Calculated properties

formula; symmetry; case; method; near-Fermi-level density of states (DOS, window half-width ≈ 0.4 eV) [states/eV per atom]
V3C2; R-3c; neutral C vacancy, simulation box of 40 atoms; HISS; 0.341
Al4N2PAs; P3m1; -; GGA-PBEsol; 0.061